We ran DFT-PBEsol on InAl3Sb2P2 [P3m1] (+1% uniaxial strain along [1-100]) and found that its lowest optical phonon at the zone centre (negative if imaginary) is 38.21 cm⁻¹. When Cu3TaS3Te [R3m] is calculated with PET-MAD-S 1.6 (machine-learned potential), the lowest optical phonon at the zone centre (negative if imaginary) is 72.85 cm⁻¹. When AlGaSnI6 (aluminum gallium tin iodide) [R3] (+1% uniaxial strain along [1-100], other dimensions held) is calculated with r2SCAN+D3(BJ), the lowest optical phonon at the zone centre (negative if imaginary) is 22.35 cm⁻¹. We ran DFT-PBEsol on Li2TlAsO4 [I-42m] and found that its lowest optical phonon at the zone centre (negative if imaginary) is 74.87 cm⁻¹, its mean electronic relative permittivity is 4.152, its long-wavelength refractive index (mean over directions) is 2.038 and its birefringence (extraordinary less ordinary index) is -0.018. When Sc3GaN (scandium gallium nitride) [P63/mmc] is calculated with DFT-PBEsol, the lowest optical phonon at the zone centre (negative if imaginary) is 98.96 cm⁻¹. When Sn4TiS4Se6 [P3m1] (+2.25% biaxial strain in the (0001) plane, other dimensions held) is calculated with SevenNet-l3i5+D3(BJ) (machine-learned potential), the lowest optical phonon at the zone centre (negative if imaginary) is 11.97 cm⁻¹. When KAgTiF6 (potassium silver titanium fluoride) [P312] (on the lattice of KAgZrF6) is calculated with DFT-PBEsol, the lowest optical phonon at the zone centre (negative if imaginary) is 35.96 cm⁻¹, the mean electronic relative permittivity is 2.245, the long-wavelength refractive index (mean over directions) is 1.498 and the birefringence (extraordinary less ordinary index) is -0.128. When tin sesquioxide (Sn2O3) [P21/c] (-1.5% biaxial strain in the (001) plane) is calculated with DFT-PBEsol, the lowest optical phonon at the zone centre (negative if imaginary) is 63.04 cm⁻¹, the mean electronic relative permittivity is 6.701 and the long-wavelength refractive index (mean over directions) is 2.589. When ScZr2MgN (scandium zirconium magnesium nitride) [P4/mmm] (on the lattice of ScZr2ZnN) is calculated with PET-OMat-S (machine-learned potential), the lowest optical phonon at the zone centre (negative if imaginary) is 178.8 cm⁻¹. When MgHgSe2 (magnesium mercury selenide) [P-4m2] (+1.2% biaxial strain in the (001) plane) is calculated with DFT-r2SCAN, the lowest optical phonon at the zone centre (negative if imaginary) is 39.14 cm⁻¹, the mean lattice thermal conductivity at 300 K is 1.917 W/(m K), the lattice thermal conductivity across the c axis at 300 K is 2.153 W/(m K), the lattice thermal conductivity along the c axis at 300 K is 1.445 W/(m K) and the mean lattice thermal conductivity at 300 K with a single isotope of each element is 1.940 W/(m K). When ZrPt2S6 (zirconium platinum sulfide) [C2/m] is calculated with r2SCAN+D3(BJ), the lowest optical phonon at the zone centre (negative if imaginary) is -42.04 cm⁻¹. We ran SevenNet-l3i5 (machine-learned potential) on RbBrF2 [R-3m] (-2.25% biaxial strain in the (0001) plane, other dimensions held) (remark: doubtful: it relaxed to a cell whose proportions differ from the given one's by over 8%) and found that its lowest optical phonon at the zone centre (negative if imaginary) is 57.80 cm⁻¹. When CsRbTe (cesium rubidium telluride) [P4/nmm] is calculated with DFT-r2SCAN, the lowest optical phonon at the zone centre (negative if imaginary) is 40.53 cm⁻¹, the mean electronic relative permittivity is 3.258, the long-wavelength refractive index (mean over directions) is 1.805 and the birefringence (extraordinary less ordinary index) is 0.003. We ran PET-OMat-S (machine-learned potential) on Cu3CeBi2 intermetallic [P-3m1] and found that its lowest optical phonon at the zone centre (negative if imaginary) is 28.80 cm⁻¹. We ran PET-OMat-S (machine-learned potential) on TaPt [Cmcm] and found that its lowest optical phonon at the zone centre (negative if imaginary) is 76.10 cm⁻¹. We ran DFT-HSE06 on SrPb5Se6 (strontium lead selenide) [C2/m] and found that its lowest optical phonon at the zone centre (negative if imaginary) is 35.65 cm⁻¹. When TiAg4Al intermetallic [Cmmm] is calculated with EAM (force field), the lowest optical phonon at the zone centre (negative if imaginary) is -42.75 cm⁻¹. When YCuPb5 intermetallic [P4/mmm] is calculated with DFT-r2SCAN (remark: doubtful), the lowest optical phonon at the zone centre (negative if imaginary) is 33.07 cm⁻¹. When α-oxygen [C2/m] (at 3 GPa) is calculated with BLYP+D3, the lowest optical phonon at the zone centre (negative if imaginary) is 11.95 cm⁻¹. We ran DFT-r2SCAN on Sc2LiGa3 intermetallic [P3m1] and found that its lowest optical phonon at the zone centre (negative if imaginary) is 123.5 cm⁻¹. When Mg2CuGaSe4 (magnesium copper gallium selenide) [I-42m] (+2.4% uniaxial strain along [110], other dimensions held) is calculated with DFT-PBEsol, the lowest optical phonon at the zone centre (negative if imaginary) is 63.88 cm⁻¹. When Al2SiS [I-42d] (+2% uniaxial strain along [100]) is calculated with DFT-PBEsol, the lowest optical phonon at the zone centre (negative if imaginary) is 109.3 cm⁻¹, the mean lattice thermal conductivity at 300 K is 20.20 W/(m K), the lattice thermal conductivity across the c axis at 300 K is 20.72 W/(m K), the lattice thermal conductivity along the c axis at 300 K is 19.14 W/(m K) and the mean lattice thermal conductivity at 300 K with a single isotope of each element is 20.32 W/(m K). We ran DFT-r2SCAN on Ga4N2PAs [R3m] (on the lattice of Al4N2PAs) and found that its lowest optical phonon at the zone centre (negative if imaginary) is 55.89 cm⁻¹. When SrNiZn2 [R3m] is calculated with DFT-r2SCAN, the lowest optical phonon at the zone centre (negative if imaginary) is 64.99 cm⁻¹.